Relaxed structures from a DFT study of these cases:
- a 2-atom Au cluster on bare CoSi2(111), ending in a Si-Co-Si trilayer
- a single Au adatom on bare CoSi2(111), ending in a Si-Co-Si trilayer
- a 3-atom Au cluster on bare CoSi2(111), ending in a Si-Co-Si trilayer
- a 4-atom Au cluster on bare CoSi2(111), ending in a Si-Co-Si trilayer
- a 5-atom Au cluster on bare CoSi2(111), ending in a Si-Co-Si trilayer
- a 6-atom Au cluster on bare CoSi2(111), ending in a Si-Co-Si trilayer

They can include metastable forms and reference structures, such as a clean host or a free molecule. Learned potentials proposed many of the starting structures, and made any amorphous part.

A slab (Au6Co27Si54), relaxed in RPBE with the first 27 atoms held:
87
Lattice="11.2586 0 0 -5.6293 9.7502 0 0 0 26.1" pbc="T T F"
Si 0 0 2
Si 3.753 0 2
Si 7.506 0 2
Si -1.876 3.25 2
Si 1.876 3.25 2
Si 5.629 3.25 2
Si -3.753 6.5 2
Si 0 6.5 2
Si 3.753 6.5 2
Co 0 2.167 2.766
Co 3.753 2.167 2.766
Co 7.506 2.167 2.766
Co -1.876 5.417 2.766
Co 1.876 5.417 2.766
Co 5.629 5.417 2.766
Co -3.753 8.667 2.766
Co 0 8.667 2.766
Co 3.753 8.667 2.766
Si 1.876 1.083 3.532
Si 5.629 1.083 3.532
Si 9.382 1.083 3.532
Si 0 4.333 3.532
Si 3.753 4.333 3.532
Si 7.506 4.333 3.532
Si -1.876 7.584 3.532
Si 1.876 7.584 3.532
Si 5.629 7.584 3.532
Si -0.005 8.664 5.046
Si 0.004 2.169 5.065
Si 3.755 2.152 5.052
Si 7.5 2.165 5.06
Si -1.867 5.42 5.061
Si 1.862 5.421 5.052
Si 5.624 5.408 5.07
Si -3.737 8.675 5.069
Si 3.744 8.669 5.07
Co 1.887 1.089 5.95
Co 5.627 1.067 5.921
Co 9.375 1.088 5.925
Co 0.003 4.336 5.944
Co 3.726 4.317 5.902
Co 7.516 4.335 5.93
Co -1.863 7.586 5.937
Co 1.859 7.586 5.924
Co 5.639 7.589 5.926
Si -0.005 0.015 6.746
Si 5.621 3.242 6.713
Si 3.744 6.495 6.705
Si -1.869 3.248 6.779
Si 1.859 3.246 6.79
Si -3.737 6.506 6.759
Si 0 6.494 6.8
Si -1.875 9.747 6.8
Si 1.879 9.749 6.776
Si 5.646 1.057 8.248
Si 3.71 4.307 8.202
Si 7.531 4.32 8.249
Si 1.853 7.594 8.249
Si 5.633 7.614 8.243
Si 1.878 1.097 8.284
Si 9.372 1.092 8.251
Si 0 4.333 8.277
Si -1.847 7.582 8.271
Co 5.599 3.24 9.021
Co 3.748 6.478 9.012
Co 7.52 0.007 9.144
Co 11.239 0.02 9.088
Co 9.365 3.248 9.149
Co -3.722 6.524 9.118
Co 3.759 0.001 9.166
Co 1.872 3.262 9.193
Co 0.004 6.487 9.181
Si 5.637 5.408 9.58
Si 3.764 2.125 9.843
Si -0.033 2.186 9.765
Si -1.868 5.399 9.846
Si -3.724 8.694 9.814
Si 0.015 8.666 9.826
Si 7.506 2.157 9.884
Si 1.867 5.467 9.889
Si 3.705 8.648 9.86
Au 5.932 3.163 11.577
Au 2.977 3.834 11.562
Au 3.669 6.731 11.6
Au 5.716 8.801 11.552
Au 6.798 6.094 11.658
Au 4.769 4.904 13.43
